With r2SCAN meta-GGA, we obtain for a Zn atom (bonded to 4 O; 2.77 Å from the defect) at an O vacancy holding two H (charge +2; as one H on metal and a hydroxyl; the missing O was bonded to 4 Zn; nearest metals Zn at 1.9 Å, Zn at 2.0 Å, Zn at 2.2 Å, Zn at 2.4 Å and Zn at 2.7 Å) in amorphous In-Zn oxide (In:Zn = 1:5) (remark: not checked against measurements; a learned potential made the glass; without the cell's charged background, about 0.2 eV higher per unit of positive charge; with the core hole its sign may differ) an initial-state Zn 1s binding-energy shift (relative to its element's mean in the defect-free film) of 0.05 eV and an initial-state Zn 1s binding-energy shift (relative to the same atom without the defect) of 0.00 eV.
With r2SCAN meta-GGA, we obtain for a Zn atom (bonded to 4 O; 2.47 Å from the defect) at interstitial H (charge +1; as a hydroxyl; nearest metals Zn at 2.4 Å, Zn at 2.5 Å, Zn at 2.7 Å, In at 2.8 Å and Zn at 3.0 Å) in a-InZnO (In:Zn = 1:3) (remark: not checked against measurements; a learned potential made the glass; without the cell's charged background, about 0.2 eV higher per unit of positive charge; with the core hole its sign may differ) an initial-state Zn 1s binding-energy shift (relative to its element's mean in the defect-free film) of 0.29 eV and an initial-state Zn 1s binding-energy shift (relative to the same atom without the defect) of 0.36 eV.